r2SCAN-D4//ωB97X-D3(BJ) predicts that the gas-phase protolysis Cu(acac)2 + HCOOH → Cu(HCOO)(acac) + Hacac (Hacac: acetylacetone (enol), acac: acetylacetonate) (remark: the same calculation in ωB97M-V missed its lab check on transition metals' reaction enthalpies) has a ΔrH(298 K) of 19.1 kJ/mol. r2SCAN predicts that polar orthorhombic (Pca21) ZrO2 with Y on 6.25% of the cation sites and compensating vacancies on 1.56% of the O sites, with the dopants filling adjacent cation planes in turn, normal to the polar phase's b axis (stress-free, Zr30Y2O63 cell, uniform polarization reversal through the tetragonal structure) (remark: not checked against measurements) has a ferroelectric switching energy barrier of 25.2 meV per formula unit and an energy difference between the reversed and initial states at fixed dopant positions of 5.1 meV per formula unit. r2SCAN-D4/SMD//B3LYP-D4 predicts that the wet-etch step in which aqueous HF₂⁻ cleaves the SiC or SiCO model cluster Si(OH)₃-CH₂SiH₃ at the Si-C bond (4 added explicit waters, c(etchant) = 1 mol/L, along the associative path) (remark: this method missed its lab check) has a G_rel of the reactant complex (RC) at 25 °C, with the infinitely separated reactants set to zero of -2.7 kJ/mol, a G(TS1) − G(separated reactants) for Si–F formation at 25 °C of 59.4 kJ/mol, a G(adduct intermediate) − G(separated reactants) at 25 °C of 33.5 kJ/mol, a relative Gibbs energy of TS2 at 25 °C (Si-C cleavage and 3 H transfers, separated reactants = 0) of 128.6 kJ/mol and a G_rel of the product complex (25 °C, reference: infinitely separated reactants) of -87.2 kJ/mol. optB88-vdW//rev-vdW-DF2 predicts that an adlayer of dmap on Ni/Si-terminated NiSi(111) (1.54 nm² cell, dmap: 1-dimethylamino-2-propoxide) (remark: not checked against measurements; lies above a mixture of thinner and denser layers in rev-vdW-DF2) has an average formation energy ΔE_form per adsorbed species at 3.2 adsorbates/nm², with gaseous CH₄, H₂O, NH₃ and H₂ as references of 2.76 eV.